Calculated properties

We ran MPB, on r2SCAN with the gap of HSE06 on tetragonal AgInTe₄Zn₂ in I4̄2m, tetragonal and found that its minimum wavelength for anomalous GVD in a waveguide is 1035 nm.
We ran MPB, on r2SCAN+rVV10 with the gap of HSE06 on K2Ga3 in I4/mmm (remark: the shortest wavelength that was tried) and found that its minimum wavelength for anomalous GVD in a waveguide is 1880 nm.
We ran MPB, on r2SCAN with the gap of HSE06 on orthorhombic AsCuS₂ in Pnma, orthorhombic and found that its minimum wavelength for anomalous GVD in a waveguide is 1027 nm.
When NaLaSiO4 in Pnma is calculated with MPB, on r2SCAN with the gap of HSE06, the minimum wavelength for anomalous GVD in a waveguide is 605 nm.
When β-Al₂O₅Ti is calculated with MPB, on r2SCAN with the gap of HSE06, the minimum wavelength for anomalous GVD in a waveguide is 646 nm.
When orthorhombic Mg₃N₄W in Pmn2₁, orthorhombic is calculated with MPB, on r2SCAN with the gap of HSE06, the minimum wavelength for anomalous GVD in a waveguide is 634 nm.
We ran MPB, on r2SCAN with the gap of HSE06 on BaMg2O3 in Immm and found that its minimum wavelength for anomalous GVD in a waveguide is 632 nm.
We ran MPB, on r2SCAN+rVV10 with the gap of HSE06 on monoclinic As₂BaGa₂ in P2₁/c, monoclinic and found that its minimum wavelength for anomalous GVD in a waveguide is 823 nm.
We ran MPB, on r2SCAN with the gap of HSE06 on orthorhombic CaO₆SrTi₂ in Cmcm, orthorhombic and found that its minimum wavelength for anomalous GVD in a waveguide is 689 nm.
When tetragonal HgRb₂SnTe₄ in I4̄2m, tetragonal is calculated with MPB, on r2SCAN with the gap of HSE06 (remark: the shortest wavelength that was tried), the minimum wavelength for anomalous GVD in a waveguide is 1040 nm.
We ran MPB, on r2SCAN with the gap of HSE06 on monoclinic ordered Ta₀.₅Nb₀.₅O₂ in C2/m, monoclinic (remark: the shortest wavelength that was tried) and found that its minimum wavelength for anomalous GVD in a waveguide is 1643 nm.
We ran MPB, on r2SCAN+rVV10 with the gap of HSE06 on orthorhombic C₄KLaN₈Si in P2₁2₁2, orthorhombic and found that its minimum wavelength for anomalous GVD in a waveguide is 723 nm.
When double perovskite Ca₂O₆SbSc is calculated with MPB, on r2SCAN with the gap of HSE06, the minimum wavelength for anomalous GVD in a waveguide is 578 nm.
We ran MPB, on r2SCAN with the gap of G0W0@r2SCAN on zinc-blende AlAs in F4̄3m, cubic (gap: G0W0) and found that its minimum wavelength for anomalous GVD in a waveguide is 636 nm.
When tetragonal Ag₂GeTe₄Zn in I4̄, tetragonal is calculated with MPB, on r2SCAN with the gap of HSE06, the minimum wavelength for anomalous GVD in a waveguide is 1708 nm.
We ran MPB, on r2SCAN with the gap of HSE06 on cubic double perovskite Ba₂MgO₆W and found that its minimum wavelength for anomalous GVD in a waveguide is 637 nm.
We ran MPB, on r2SCAN on geikielite (MgO₃Ti) in R3̄, rhombohedral (gap: own) and found that its minimum wavelength for anomalous GVD in a waveguide is 726 nm.
We ran MPB, on r2SCAN with the gap of HSE06 on cubic Cd₂O₈Sn₃ in P4₃32, cubic and found that its minimum wavelength for anomalous GVD in a waveguide is 787 nm.
We ran MPB, on r2SCAN on orthorhombic BaGa₃LaO₇ in Cmm2, orthorhombic (gap: own) and found that its minimum wavelength for anomalous GVD in a waveguide is 691 nm.
We ran MPB, on r2SCAN with the gap of HSE06 on HP-Bi₂O₃ and found that its minimum wavelength for anomalous GVD in a waveguide is 723 nm.
We ran MPB, on r2SCAN+rVV10 with the gap of HSE06 on wurtzite-derived GeMgN₂ and found that its minimum wavelength for anomalous GVD in a waveguide is 609 nm.
We ran MPB, on r2SCAN with the gap of HSE06 on cubic ordered Ba₀.₂₅Sr₀.₇₅O in Pm3̄m, cubic and found that its minimum wavelength for anomalous GVD in a waveguide is 685 nm.
When CaBe2N2 in I4/mcm is calculated with MPB, on r2SCAN+rVV10 with the gap of HSE06, the minimum wavelength for anomalous GVD in a waveguide is 686 nm.
We ran MPB, on r2SCAN with the gap of HSE06 on α-quartz GeO2 in P3121 and found that its minimum wavelength for anomalous GVD in a waveguide is 664 nm.